Simulation summary

θ-Al2O3 (C2/m) | HSE06 | formation energy per atom: -3.13 eV per atom [measured: Al2O3 (α, R-3c): formation enthalpy -1675.7 kJ/mol]
Tl$_2$Zr$_4$Te$_5$ (P6$_3$/mmc), no spin | r2SCAN+rVV10 | formation energy per atom: -0.85 eV per atom
Sc2PtAs (Cmcm) | r²SCAN | formation energy per atom: -1.34 eV per atom
LaCo$_4$Zn (Cmmm) | r²SCAN | formation energy per atom: -0.08 eV per atom
NaNb$_6$Ge$_6$Sb$_6$ (I4/mmm) | r2SCAN+rVV10 | formation energy per atom: -0.38 eV per atom
Ca$_3$Zn$_3$Te$_2$O$_{12}$ garnet | HSE06 | formation energy per atom: -1.96 eV per atom
Nb$_{11}$MnSi$_{24}$ (C222) | r²SCAN | formation energy per atom: -0.49 eV per atom
Ba2Sc8Ir5Cu3 (I4/mmm) | r²SCAN | formation energy per atom: -0.66 eV per atom
CsPa6Te2 (I4/mmm) | r2SCAN+rVV10 | formation energy per atom: -0.42 eV per atom
niobium disilicide (NbSi$_2$) (Fddd) | r²SCAN | formation energy per atom: -0.52 eV per atom [measured: NbSi2 (P6222): formation enthalpy -32.1 kcal/mol, or -0.464 eV/atom (298 K)]
Cs$_2$TlYI$_6$ (P2$_1$/c) | r2SCAN+rVV10 | formation energy per atom: -1.53 eV per atom
NbNi$_5$Cu$_2$Te$_2$ (I4/mmm) | r²SCAN | formation energy per atom: -0.09 eV per atom
Sr$_2$LuGaSe$_5$ (Cmc2$_1$) | r²SCAN | formation energy per atom: -1.85 eV per atom
BaFe$_6$Co$_6$Sn$_6$ (P$\bar{3}$) | r²SCAN | formation energy per atom: 0.04 eV per atom
KMg4SbTe3 (P-3m1) | optB86b-vdW | formation energy per atom: -0.79 eV per atom
NaSrGaO3 (Pna21) | r²SCAN | formation energy per atom: -2.37 eV per atom
NaLi$_2$VO$_4$ (I$\bar{4}$2m) | r2SCAN+U | formation energy per atom: -2.42 eV per atom
NaLiAc$_2$O$_2$Te$_2$ (Pccm) | r2SCAN+rVV10 | formation energy per atom: -2.48 eV per atom
sinhalite (MgAlBO$_4$) | r2SCAN+rVV10 | formation energy per atom: -3.08 eV per atom
Mg$_2$ZnO$_3$ (P2$_1$/m) | r2SCAN+rVV10 | formation energy per atom: -2.55 eV per atom
Mg$_4$NbV$_3$F$_{16}$ (Immm) | r2SCAN+U | formation energy per atom: -3.32 eV per atom
V$_2$Hg$_2$C (P$\bar{3}$m1) | r²SCAN | formation energy per atom: -0.27 eV per atom
Ba$_2$Mg$_4$Ir$_3$ (I4/mmm) | r2SCAN+rVV10 | formation energy per atom: -0.18 eV per atom
LiCa$_2$InAs$_2$Te (C2/m) | r2SCAN+rVV10 | formation energy per atom: -1.21 eV per atom
Sc$_5$BiSb$_4$ (P6$_3$/mmc) | r2SCAN+rVV10 | formation energy per atom: -1.08 eV per atom
germanium selenide (GeSe) (P$\bar{3}$m1) | r2SCAN+D4 | formation energy per atom: -0.22 eV per atom [measured: GeSe (Pnma): formation enthalpy -50.3 kJ/mol (298.15 K, fluorine combustion calorimetry)]
In$_{16}$Sn$_{16}$O$_{55}$Se (P$\bar{4}$3m) | r²SCAN | formation energy per atom: -1.73 eV per atom
MoSn$_3$ (P4$_2$/mnm) | PBEsol | formation energy per atom: 0.02 eV per atom
ordered Ge$_{0.625}$Si$_{0.375}$ (P$\bar{4}$3m) | r2SCANh | formation energy per atom: 0.01 eV per atom
Ta$_3$Ga (P4/nmm) | r²SCAN | formation energy per atom: -0.02 eV per atom
TiVO$_4$ (C222$_1$) | r2SCAN+U | formation energy per atom: -2.85 eV per atom
Ti$_{24}$TaN$_{26}$ (P3m1) | r²SCAN | formation energy per atom: -1.86 eV per atom